r²SCAN's bands fitted to HSE06's (with spin-orbit coupling) gives ZnSiAsP (space group I2₁2₁2₁) a bandgap of the input band structure (HSE06 with SOC) of 1.77 eV.

r²SCAN's bands fitted to HSE06's (with spin-orbit coupling) gives CaMgSn2Te4 (space group P4mm) (temperature: 300, bands: hse06, carriers: holes, doping: 19) a bandgap of the input band structure (HSE06 with SOC) of 0.27 eV.